Within DFT (PBEsol), Nb diffusion along the Σ7 (21-30)[0001] symmetric tilt grain boundary in hcp Ru (remark: the same calculation in r2SCAN missed its lab check) is found to have a relative energy of substitutional Nb, referenced to the most stable Nb state there of 0.00 eV, an E(Nb_Ru + V_Ru pair) − E(most stable Nb state there) of 1.35 eV and an energy penalty for Nb as an interstitial or interstitialcy relative to its most stable state there of 1.18 eV.

Within DFT (r2SCAN), Ti2AlN (P63/mmc) (MAX phase, tensile loading along [10-10] under uniaxial-stress conditions) is found to have a transverse strain ε_[-12-10] under an applied tensile strain of 30% of -2.8 %.

Within DFT (r2SCAN), an Ir substitutional on Zn (IrZn) in ZnO (total magnetization (μB): 1 for q = +2, 2 for q = +1) (remark: this method missed its lab check) is found to have a double donor level (2+/+) above E_v of 0.72 eV and a double donor level (2+/+) below E_c of 0.54 eV.

One impact of a neutral 25 eV Ar atom on β-Si3N4(0001) with 6.0 NH2 and 6.0 NH per nm², after adding 2.7 HCl per nm² (incident along the normal, aimed at a point 0.1 Å from the highest Si atom, on a line that passes 1.66 Å from H 4.3 Å above the top and 1.73 Å from N 3.3 Å above the top, slab at 0 K) was studied in r2SCAN molecular dynamics (remark: not checked against measurements; a longer run might end differently; one trajectory, not a mean), where its number of target bonds broken and not re-formed equals 0.00.

Ce(NO3)(H2O)7²⁺ (aq) (capped square antiprismatic, doublet, ligand bound by 2 O; ligand, in any protonation state: nitrate) was studied in ωB97M-V/SMD//B3LYP-D4 with no outer waters, where its highest occupied MO energy equals -9.298 eV, its lowest unoccupied MO energy (orbital may be spatially diffuse) equals 0.230 eV, its implicit-solvent free energy of solvation equals -1055.0 kJ mol⁻¹ and its μ (center-of-mass origin) equals 25.07 D.

CHCHCCHCCH on the (100) surface of iridium was studied in optB88-vdW//rev-vdW-DF2 (remark: the same calculation in rev-vdW-DF2 missed its lab check), where its energy of formation from CH4(g) and H2(g) equals 4.67 eV.

Within rev-vdW-DF2, the reaction SiH2I2* → SiHI2* + H* on Ru/Si-terminated CsCl-type RuSi(110) precovered with 7.2 Cl per nm² (simulation cell of 0.97 nm² in the surface plane) (remark: this method missed its lab check on clean surfaces' barriers; the surface itself rearranges; the layer rearranges into a higher form than its reference, and a lower one may exist; any barrier to entering the layer is left out) is found to have a transition-state energy relative to the gas-phase reactant of 0.13 eV.

Within binary-encounter-Bethe (BEB) theory on G0W0 levels//ωB97X-D3(BJ), gaseous Hf(CF3)(NMe2)3 (name: tris(dimethylamido)(trifluoromethyl)hafnium) (remark: not checked against measurements) is found to have a total electron ionization cross section at 70 eV of 34.8 Å², a total electron ionization cross section at 100 eV of 34.5 Å², a total electron ionization cross section at 200 eV of 28.3 Å², a total electron ionization cross section at 500 eV of 17.0 Å² and a total electron ionization cross section at 1000 eV of 10.4 Å².

Within HSE06 on r2SCAN geometries, one Co interstitial in carbon-doped oxide (SiCOH) with a methyl-to-Si ratio of 1/3 (in the 0 charge state, mean over the most stable site of each cell) (remark: not checked against measurements; the glass is a bond-switching model) is found to have a solution energy referenced to the isolated Co atom of -0.56 eV.

An In atom (neighbours O at 2.13, 2.17, 2.25 and 2.34 Å; nearest metal Ga at 3.32 Å; 3.38 Å from the defect) with the most spin in its sphere at an O vacancy holding one H (charge 0; as H on metal; the missing O was bonded to 1 In and 2 Ga; nearest metals In at 2.1 Å, Ga at 2.1 Å, Ga at 2.2 Å, Ga at 3.1 Å and In at 3.4 Å) in a-InGaO (In:Ga = 1:1) was studied in HSE06 on r2SCAN geometries (remark: a learned potential made the glass; this form is never the stable one in HSE06), where its s-like net spin within the atom's PAW radius equals 0.218 electrons, its α minus β p-electron population in the atom's PAW sphere equals 0.083 electrons and its d contribution to the atomic spin moment inside the PAW sphere equals 0.003 electrons.

Within B3LYP-D4/C-PCM, the second transition state in the aqueous cleavage of the Si-O bond of Si(OSiH3)(OH)2-OH (a cluster model of SiO2) by HF2⁻ with NH4⁺ (3 further explicit waters, etchant at 1 mol/L, its parts already together, associative path; at this point: H transfer) (remark: the vibrations don't confirm a saddle) is found to have a Si(central)–O(leaving) bond length of 1.679 angstrom and an absolute value of the imaginary frequency of 17 cm-1.

Within ωB97M-V/C-PCM//B3LYP-D4, the aqueous cleavage of the Si-O bond of Si(OH)3-OAs(OH)2 (a cluster model of arsenic-doped oxide) by H2F3⁻ (3 further explicit waters, etchant at 1 mol/L, associative path) (remark: this method missed its lab check) is found to have a Gibbs free energy of the reactant complex relative to the separated reactants at 25 °C of 3.9 kJ mol⁻¹, a relative Gibbs energy of TS1 (Si-F bond forming and H transfer, 25 °C, separated reactants taken as zero) of 47.1 kJ mol⁻¹, a Gibbs free energy of the first intermediate (adduct) relative to the separated reactants at 25 °C of 35.1 kJ mol⁻¹, a Gibbs energy ΔG of transition state 2 (transfer of hydrogen) relative to the infinitely separated reactants at 25 °C of 48.2 kJ mol⁻¹, a relative Gibbs energy of the adduct INT2 (25 °C, separated reactants as zero) of 21.5 kJ mol⁻¹ and a free energy of the product complex with respect to the isolated reactants at 25 °C of -3.1 kJ mol⁻¹.